Calculated properties

[r2SCAN] SrSn2F11 [Cmmm]: net magnetic moment = 0.07 μB per atom
[r2SCAN] Sc₂Fe₃Si₄ [P2₁/c]: net magnetic moment = 0.00 μB per atom
[r2SCAN] Ba₆Sr₅ [Immm]: net magnetic moment = 0.00 μB per atom
[r2SCAN+U] orthoferrite EuFeO₃: net magnetic moment = 1.20 μB per atom [measured: saturation moment per atom 0.008 μB (orthoferrite, in a saturating field, weak ferromagnetic moment of canted antiferromagnet)]
[r2SCAN] Mn3CrSe6 [R-3]: net magnetic moment = 1.50 μB per atom
[r2SCAN] Ba2PdIr3O12 [R-3m]: net magnetic moment = 0.00 μB per atom
[r2SCAN] Li₂CrZr₂S₆ [C2/m]: net magnetic moment = 0.00 μB per atom
[r2SCAN+U] Li₂CaMnCl₆ [R3]: net magnetic moment = 0.50 μB per atom
[r2SCAN+rVV10] Tl₂AgPdCl₆ [I4/m]: net magnetic moment = 0.08 μB per atom
[r2SCAN] VMnPd₄ [Pmmm]: net magnetic moment = 0.00 μB per atom
[r2SCAN] UCoSi₂ [Cmcm]: net magnetic moment = 0.00 μB per atom
[r2SCAN+rVV10] CsHgPuTe₃ [P2₁/m]: net magnetic moment = 0.00 μB per atom